Simulation summary

At the transition-state theory on optB88-vdW//r²SCAN+rVV10 level, the reaction Ru(PhEt)(Et-chd) → Ru(PhEt)* + Et-chd (Ru(PhEt)(Et-chd) = (1-ethyl-1,4-cyclohexadiene)(ethylbenzene)ruthenium) at a full inhibitor layer of acetic acid (bound by AcOH + NH2* → C2H3O2* + NH3; 4.3 per nm²), less one molecule per cell, on a-Si3N4 with 4.3 NH2/nm² and 4.3 NH/nm² (1.16 nm² cell, gas at 10 Pa) (remark: not checked against measurements; crowded by its periodic images; from a constrained structure, not a true saddle; its edge-sharing tetrahedra may be unusually reactive; one patch of a glass that a learned potential made; the slab has a lower form; with estimated vibrations) shows an Arrhenius activation energy of the reaction from the adsorbed state at 250 °C of 1.99 eV and a log10 of the surface reaction rate constant relative to the adsorbed state, k in s⁻¹, T = 250 °C of -3.2.

According to transition-state theory on ωB97M-V//r²SCAN+rVV10, the reaction O-H* + MoO2Cl2 → O-MoO2Cl* + HCl at a full inhibitor layer of (dimethylamino)trimethylsilane (bound by SiMe3(NMe2) + H* → SiC3H9* + C2H7N; 2.8 per nm²) on amorphous SiO2 with 4.1 OH/nm² (1.45 nm² cell, gas at 10 Pa) (remark: not checked against measurements; one patch of a glass that a learned potential made; the slab has a lower form; with estimated vibrations) has an Arrhenius activation energy of the reaction from the adsorbed state at 400 °C of 1.02 eV, a log10 of the surface reaction rate constant relative to the adsorbed state, k in s⁻¹, T = 400 °C of 3.7, a log10 of the back-reaction rate constant in s⁻¹ at 400 °C of 7.3 and a log10 of the reactive uptake coefficient at 400 °C of -10.2.

According to transition-state theory on rev-vdW-DF2//r²SCAN+rVV10, the reaction SiH(NMe2)3 → Si(NMe2)3* + H* (SiH(NMe2)3 = tris(dimethylamino)silane) at a full inhibitor layer of (dimethylamino)trimethylsilane (bound by SiMe3(NMe2) → SiC5H14N* + ½ H2; 1.9 per nm²) on pristine Ru(0001) (1.57 nm² cell, gas at 10 Pa) (remark: not checked against measurements; from a constrained structure, not a true saddle; the inhibitors move aside, over an unknown barrier; the top may be a constrained point on the way into the layer; with estimated vibrations) has an Arrhenius activation energy of the reaction from the adsorbed state at 250 °C of 0.85 eV, a log10 of the surface reaction rate constant relative to the adsorbed state, k in s⁻¹, T = 250 °C of 3.9, a log10 of the back-reaction rate constant in s⁻¹ at 250 °C of 1.7 and a log10 of the reactive uptake coefficient at 250 °C of -10.7.